| compound | system | functional | remark | net spin on all the Ir atoms [electrons] | net spin on all the O atoms [electrons] | net spin on all the Si atoms [electrons] |
|---|---|---|---|---|---|---|
| low quartz (SiO2) | Ir_Si, spin-1 center in the -3 charge state, symmetry close to C1 | r²SCAN on HSE06 geometries | the ground state is unsure | 1.43 | 0.55 | 0.02 |